Computed values

* RuCu2 (P-3m1), with the lattice vectors of NiCu2: LDA D(E) averaged from about 0.2 eV below to about 0.2 eV above EF 0.745 states/eV per atom, mean carrier speed at the Fermi energy 4.839 10⁵ m/s